| Formula | Symmetry | System | Method | Remark | Result |
|---|---|---|---|---|---|
| InGaZnO₄ (indium gallium zinc oxide) | P2/m, #10 | fluorine-on-oxygen substitution paired with a nitrogen-on-oxygen substitution, an ordered alloy | HSE06 | shallow levels aren't counted | minimum stable charge 0 e |
| CdBeTe₂ | I4̄2d, #122 | indium-on-cadmium substitution | HSE06 | - | charge-state transition level (+/0) referenced to the VBM 1.82 eV; charge-state transition level (+/0) under the CBM 0.91 eV; charge-state transition level (0/-) referenced to the VBM 2.01 eV; charge-state transition level (0/-) under the CBM 0.72 eV |
| CrTiTe4 | C2/m | - | r2SCAN+rVV10 | - | geometric thickness of one layer (without vdW radii) 3.45 Å; interlayer spacing in the crystal 6.50 Å; shortest distance between atoms in adjacent layers 3.82 Å |
| AgInTeSe | I-42d | random alloy | HSE06 | - | computed band gap Eg 0.89 eV |
| FeSi-type ruthenium monosilicide(100) | P2₁3, #198 | top layer Ru, then Si | r2SCAN | - | computed surface gap 0.00 eV |
| chalcopyrite zinc tin diarsenide(001) | - | top layer a half-occupied layer of As, then ZnSn | r2SCAN+rVV10 | - | specific surface energy 0.87 J/m^2 |
| CrTi₂S₆(401̄) | C2/m, #12 | top layer S, then Ti | r2SCAN+rVV10 | - | tensile surface stress τ averaged over in-plane directions -0.4 N/m |
| CaTiN2 | Pmmn | (100) surface, ending in CaTiN2 over CaTiN2 | r2SCAN | - | specific surface energy 1.33 J/m^2 |